First-principles data

cubic Y2O3, N–N defect pair (N_{O}–N_{O}), charge +1, spin 1/2, about C2 symmetry, nucleus: Y with 5 O at 2.23 to 2.30 Å and 1 N at 2.46 Å, 2.46 Å from the atom with the most spin, mean of 4 alike; DD-PBE0 on HSE06 geometries (remark: the isotropic part lacks core polarization); isotropic ⁸⁹Y hyperfine coupling a -22.7 MHz; axial ⁸⁹Y hyperfine coupling b (A∥ = a + 2b) -2.57 MHz